## CsLiGeF6 [P312], +3% biaxial strain in the (0001) plane
BEEF-vdW results
atomic volume: 19 Å³/atom

## In2Al2NP3 [P3m1]
r²SCAN results
lattice parameter along the a axis: 3.857 Å
c: 12.71 Å
density: 3.962 g/cc
average nearest-neighbour interatomic distance: 2.305 Å